First-principles data

When Cs<sub>5</sub>BaBr<sub>6</sub> in C2/m is calculated with r2SCAN+rVV10, the ⟨V<sub>Bader</sub>⟩(Cs) is 43.5 Å³, the ⟨V<sub>Bader</sub>⟩(Ba) is 30.6 Å³ and the ⟨V<sub>Bader</sub>⟩(Br) is 49.0 Å³.
We ran r2SCAN meta-GGA on Sr<sub>2</sub>TeF<sub>2</sub> in I4/mmm and found that its ⟨V<sub>Bader</sub>⟩(Sr) is 18.1 Å³, its ⟨V<sub>Bader</sub>⟩(Te) is 48.4 Å³ and its ⟨V<sub>Bader</sub>⟩(F) is 14.8 Å³.
When AuNb<sub>2</sub>Se<sub>6</sub> in C2/m is calculated with r2SCAN+rVV10, the ⟨V<sub>Bader</sub>⟩(Au) is 21.5 Å³, the ⟨V<sub>Bader</sub>⟩(Nb) is 13.1 Å³ and the ⟨V<sub>Bader</sub>⟩(Se) is 26.0 Å³.
We ran r2SCAN meta-GGA on Y<sub>10</sub>Ga<sub>3</sub>Sb<sub>3</sub> in P-62m and found that its ⟨V<sub>Bader</sub>⟩(Y) is 19.8 Å³, its ⟨V<sub>Bader</sub>⟩(Ga) is 36.7 Å³ and its ⟨V<sub>Bader</sub>⟩(Sb) is 40.2 Å³.
When BaSn<sub>2</sub>Sb<sub>2</sub> in I4/mmm is calculated with r2SCAN+rVV10, the ⟨V<sub>Bader</sub>⟩(Ba) is 29.7 Å³, the ⟨V<sub>Bader</sub>⟩(Sn) is 29.1 Å³ and the ⟨V<sub>Bader</sub>⟩(Sb) is 38.0 Å³.
When GdCrBr<sub>6</sub> in C2 is calculated with r2SCAN+U+rVV10, the ⟨V<sub>Bader</sub>⟩(Gd) is 16.9 Å³, the ⟨V<sub>Bader</sub>⟩(Cr) is 10.2 Å³ and the ⟨V<sub>Bader</sub>⟩(Br) is 36.3 Å³.
When Y<sub>2</sub>Zn<sub>4</sub>GaAl<sub>3</sub> in P-4m2 is calculated with r2SCAN meta-GGA, the ⟨V<sub>Bader</sub>⟩(Y) is 16.8 Å³, the ⟨V<sub>Bader</sub>⟩(Zn) is 22.1 Å³, the ⟨V<sub>Bader</sub>⟩(Ga) is 19.9 Å³ and the ⟨V<sub>Bader</sub>⟩(Al) is 13.3 Å³.
We ran r2SCAN meta-GGA on EuAuIn in Pnma and found that its ⟨V<sub>Bader</sub>⟩(Eu) is 21.1 Å³, its ⟨V<sub>Bader</sub>⟩(Au) is 30.1 Å³ and its ⟨V<sub>Bader</sub>⟩(In) is 24.0 Å³.
We ran r2SCAN+U on K<sub>3</sub>CdMn<sub>2</sub>F<sub>9</sub> in P-3m1 and found that its ⟨V<sub>Bader</sub>⟩(K) is 19.9 Å³, its ⟨V<sub>Bader</sub>⟩(Cd) is 13.6 Å³, its ⟨V<sub>Bader</sub>⟩(Mn) is 9.5 Å³ and its ⟨V<sub>Bader</sub>⟩(F) is 15.5 Å³.
We ran r2SCAN+rVV10 on K2NaAlP2 in Ibam and found that its ⟨V<sub>Bader</sub>⟩(K) is 23.1 Å³, its ⟨V<sub>Bader</sub>⟩(Na) is 9.5 Å³, its ⟨V<sub>Bader</sub>⟩(Al) is 6.8 Å³ and its ⟨V<sub>Bader</sub>⟩(P) is 43.0 Å³.
We ran r2SCAN meta-GGA on Ca2AlRhO6 in P21/c and found that its ⟨V<sub>Bader</sub>⟩(Ca) is 11.0 Å³, its ⟨V<sub>Bader</sub>⟩(Al) is 3.1 Å³, its ⟨V<sub>Bader</sub>⟩(Rh) is 9.9 Å³ and its ⟨V<sub>Bader</sub>⟩(O) is 11.9 Å³.
We ran r2SCAN meta-GGA on Mg<sub>3</sub>RhCu<sub>2</sub>In<sub>3</sub> in P-62m and found that its ⟨V<sub>Bader</sub>⟩(Mg) is 6.1 Å³, its ⟨V<sub>Bader</sub>⟩(Rh) is 28.9 Å³, its ⟨V<sub>Bader</sub>⟩(Cu) is 19.8 Å³ and its ⟨V<sub>Bader</sub>⟩(In) is 24.8 Å³.